TaC (tantalum carbide) in Fm-3m, No. 225, randomly distributed Ta vacancies, concentration 24% on the tantalum sublattice, 12.0 per 100 sites overall, frozen ions, orientationally averaged
functional: r2SCAN + Kubo-Greenwood on PBEsol geometries
remark: not checked against measurements; some light atoms bonded to each other
residual resistivity ρ0: 191 μΩ-cm
ρ_res/c (c = defect concentration): 16 μΩ cm per % of sites

amorphous solid Mo3Si, melt-quenched, frozen ions
functional: PBEsol + Kubo-Greenwood
remark: the same calculation in r2SCAN missed its lab check on glasses; not fully relaxed; a learned potential made the glass
residual resistivity: 133 μΩ-cm

amorphous solid Ir65O35, melt-quenched, frozen ions
functional: PBEsol + Kubo-Greenwood
remark: the same calculation in r2SCAN missed its lab check on glasses; its elements have begun to separate, so it may depend on the cell's size; a learned potential made the glass
residual resistivity: 158 μΩ-cm

Al-Nb compound Al3Nb in I4/mmm, No. 139, randomly distributed substitutional Nb on Al sites, D0_22 phase, defects on 4% of Al sites, or 3.1 per 100 total sites, no lattice vibrations, isotropic average
functional: LDA + Kubo-Greenwood on PBEsol geometries
remark: not checked against measurements; over 15% unsure, as the sampled cells differ; the true value may be far higher, owing to localization; the host has few or slow carriers, so it may be off severalfold
residual resistivity ρ0: 395 μΩ-cm
ρ_res/c (c = defect concentration): 130 μΩ cm per % of sites

TaN in Fm-3m, randomly placed H atoms on N sites, 2.9 per 100 lattice sites, or 6% of the N sites, atoms at rest, averaged over directions
functional: r2SCAN + Kubo-Greenwood on PBEsol geometries
remark: not checked against measurements; may be somewhat high, as the method gives the perfect crystal a resistivity too; the perfect host distorts too; part may come from the host's own distortion
residual resistivity ρ0: 65.8 μΩ-cm
ρ_res/c (c = defect concentration): 23 μΩ cm per % of sites

WSi2 (tungsten silicide) in I4/mmm, No. 139, randomly distributed W vacancies, concentration 10% on the tungsten sublattice, 3.2 per 100 sites overall, frozen ions, orientationally averaged
functional: LDA + Kubo-Greenwood on PBEsol geometries
remark: not checked against measurements; over 15% unsure, as the sampled cells differ; the extrapolation to zero broadening is over 20% unsure; the cells have too few levels near the Fermi level for a sure extrapolation; the true value may be far higher, owing to localization; the host has few or slow carriers, so it may be off severalfold
residual resistivity ρ0: 358 μΩ-cm
ρ_res/c (c = defect concentration): 110 μΩ cm per % of sites

amorphous solid W45B30N25, melt-quenched, frozen ions
functional: LDA + Kubo-Greenwood on PBEsol geometries
remark: the same calculation in r2SCAN missed its lab check on glasses; some light atoms bonded to each other; a learned potential made the glass
residual resistivity: 229 μΩ-cm

Mo2N (molybdenum nitride) in I41/amd, No. 141, randomly distributed N vacancies, concentration 19% on the nitrogen sublattice, 6.2 per 100 sites overall, frozen ions, orientationally averaged
functional: LDA + Kubo-Greenwood on PBEsol geometries
remark: not checked against measurements; the perfect host distorts too; even the perfect host changes shape in PBEsol, so it may not keep this structure
residual resistivity ρ0: 67.7 μΩ-cm
ρ_res/c (c = defect concentration): 11 μΩ cm per % of sites

ZrSi2 (zirconium silicide) in Cmcm, No. 63, randomly distributed Zr vacancies, concentration 9% on the zirconium sublattice, 2.9 per 100 sites overall, frozen ions, orientationally averaged
functional: PBEsol + Kubo-Greenwood
remark: not checked against measurements
residual resistivity ρ0: 122 μΩ-cm
ρ_res/c (c = defect concentration): 41 μΩ cm per % of sites

Ru-Al compound Ru2Al3 in I4/mmm, No. 139, randomly distributed substitutional Ru on Al sites, concentration 5% on the aluminum sublattice, 3.0 per 100 sites overall, frozen ions, orientationally averaged
functional: r2SCAN + Kubo-Greenwood on PBEsol geometries
remark: not checked against measurements; over 15% unsure, as the sampled cells differ; run without spin, though such a defect may be magnetic
residual resistivity ρ0: 120 μΩ-cm
ρ_res/c (c = defect concentration): 40 μΩ cm per % of sites

CoSi2 (cobalt silicide) in Fm-3m, No. 225, randomly distributed Si vacancies, concentration 9% on the silicon sublattice, 5.8 per 100 sites overall, frozen ions, orientationally averaged
functional: PBEsol + Kubo-Greenwood
remark: not checked against measurements
residual resistivity ρ0: 111 μΩ-cm
ρ_res/c (c = defect concentration): 19 μΩ cm per % of sites

Pd-Al compound Pd2Al3 in P-3m1, No. 164, anti-site disordering, direction-averaged, atomic motion neglected, long-range order 0.75, ordered limit 1, random limit 0
functional: LDA + Kubo-Greenwood on PBEsol geometries
remark: not checked against measurements
residual resistivity ρ0: 63.8 μΩ-cm

TiSi (titanium silicide) in Pnma, No. 62, O atoms dispersed at random in the lattice interstices, mean over directions with stationary atoms, 3.1 defects for every 100 sites of the host lattice
functional: PBEsol + Kubo-Greenwood
remark: not checked against measurements; may be somewhat high, as the method gives the perfect crystal a resistivity too; the host has few or slow carriers, so it may be off severalfold
residual resistivity ρ0: 127 μΩ-cm
ρ_res/c (c = defect concentration): 41 μΩ cm per % of sites

Al-Ni compound Al3Ni in Pnma, No. 62, anti-site disordering, direction-averaged, atomic motion neglected, long-range order 0.00, ordered limit 1, random limit 0
functional: PBEsol + Kubo-Greenwood
remark: not checked against measurements; the lattice partly rebuilt itself on relaxing; a cell changed shape, which a film might not allow
residual resistivity ρ0: 79.0 μΩ-cm

Ru-Al compound RuAl in Pm-3m, No. 221, randomly distributed substitutional Cu on Ru sites, concentration 24% on the ruthenium sublattice, 11.8 per 100 sites overall, frozen ions, orientationally averaged
functional: r2SCAN + Kubo-Greenwood on PBEsol geometries
remark: not checked against measurements
residual resistivity ρ0: 56.3 μΩ-cm
ρ_res/c (c = defect concentration): 4.8 μΩ cm per % of sites

HfSi2 (hafnium silicide) in Cmcm, No. 63, randomly distributed Hf vacancies, concentration 18% on the hafnium sublattice, 5.9 per 100 sites overall, frozen ions, orientationally averaged
functional: r2SCAN + Kubo-Greenwood on PBEsol geometries
remark: not checked against measurements
residual resistivity ρ0: 129 μΩ-cm
ρ_res/c (c = defect concentration): 22 μΩ cm per % of sites

NiSi in Pnma, randomly placed interstitial H atoms, 6.2 per 100 lattice sites, atoms at rest, averaged over directions
functional: LDA + Kubo-Greenwood on PBEsol geometries
remark: not checked against measurements; the extrapolation to zero broadening is over 20% unsure; may be somewhat high, as the method gives the perfect crystal a resistivity too
residual resistivity ρ0: 4.4 μΩ-cm
ρ_res/c (c = defect concentration): 0.70 μΩ cm per % of sites

Al-Lu compound Al3Lu in Pm-3m, No. 221, anti-site disordering, direction-averaged, atomic motion neglected, long-range order 0.00, ordered limit 1, random limit 0
functional: r2SCAN + Kubo-Greenwood on PBEsol geometries
remark: not checked against measurements; the lattice partly rebuilt itself on relaxing; a cell changed shape, which a film might not allow
residual resistivity ρ0: 107 μΩ-cm

Al3Ti in I4/mmm, randomly placed Ti vacancies, D022 structure, 6.2 per 100 lattice sites, or 25% of the Ti sites, atoms at rest, averaged over directions
functional: LDA + Kubo-Greenwood on PBEsol geometries
remark: not checked against measurements
residual resistivity ρ0: 138 μΩ-cm
ρ_res/c (c = defect concentration): 22 μΩ cm per % of sites

Rh in Fm-3m, No. 225, O atoms dispersed at random in the lattice interstices, mean over directions with stationary atoms, 5.8 defects for every 100 sites of the host lattice
functional: r2SCAN + Kubo-Greenwood on PBEsol geometries
remark: not checked against measurements
residual resistivity ρ0: 21.9 μΩ-cm
ρ_res/c (c = defect concentration): 3.8 μΩ cm per % of sites

amorphous solid Ru35Si65, melt-quenched, frozen ions
functional: PBEsol + Kubo-Greenwood
remark: the same calculation in r2SCAN missed its lab check on glasses; the true value may be far higher, owing to localization; such Si-rich glasses come out far too low; a learned potential made the glass
residual resistivity: 615 μΩ-cm

TiSi2 (titanium silicide) in Cmcm, No. 63, anti-site disordering, direction-averaged, atomic motion neglected, long-range order 0.50, ordered limit 1, random limit 0
functional: PBEsol + Kubo-Greenwood
remark: not checked against measurements; the lattice partly rebuilt itself on relaxing; a cell changed shape, which a film might not allow
residual resistivity ρ0: 152 μΩ-cm

Ni-Al compound NiAl in Pm-3m, No. 221, H atoms dispersed at random in the lattice interstices, mean over directions with stationary atoms, 2.8 defects for every 100 sites of the host lattice
functional: PBEsol + Kubo-Greenwood
remark: not checked against measurements
residual resistivity ρ0: 4.3 μΩ-cm
ρ_res/c (c = defect concentration): 1.5 μΩ cm per % of sites

amorphous solid Ta54C36N10, melt-quenched, frozen ions
functional: r2SCAN + Kubo-Greenwood on PBEsol geometries
remark: this method missed its lab check on glasses; some light atoms bonded to each other; one sample is partly crystalline; a learned potential made the glass
residual resistivity: 215 μΩ-cm